formula; case; theory; remark; depth of the valence band maximum below the higher of the two surface vacuum levels [eV]; ionization energy of the surface with the lower vacuum level [eV]; higher-vacuum-level-side electron affinity [eV]; E_vac − E_CBM on the side where the vacuum level is lower [eV]; calculated band gap (counting any surface states) [eV]
a free-standing (110) film of 5 cation layers cut from polar orthorhombic (Pca21) Hf0.5Zr0.5O2; polar axis c, Hf and Zr in alternate planes, bare; HSE06 on r2SCAN+rVV10 geometries; "not checked against measurements; the k-mesh can miss a band edge"; 6.48; 6.20; 1.72; 1.43; 4.77